PBE gives GaIn4As4Sb in R3m (remark: doubtful: it includes the strain energy of another functional's geometry) a formation energy of -0.22 eV per atom.
PBEsol gives WZrN2(11-20) in P-6m2 (5.5 Å thick layer) a work function of 3.20 eV.